{"compound": "BaZnF₄ (barium zinc fluoride)", "space_group": "Cmc2₁", "method": "r²SCAN", "remark": "of the electrons alone, at long wavelengths", "birefringence magnitude": 0.0316}
{"compound": "MgTa₂O₆ (magnesium ditantalate)", "space_group": "P4₂/mnm", "method": "r²SCAN", "remark": "of the electrons alone, at long wavelengths", "birefringence magnitude": 0.0978}
{"compound": "scheelite-type SrMoO4", "space_group": "I41/a", "method": "r²SCAN", "remark": "of the electrons alone, at long wavelengths", "birefringence magnitude": 0.00196}
{"compound": "Ca2MgSi2O7", "space_group": "P-421m", "experimental value": "size of the birefringence 0.006 (åkermanite)", "method": "r²SCAN", "remark": "of the electrons alone, at long wavelengths", "birefringence magnitude": 0.00887}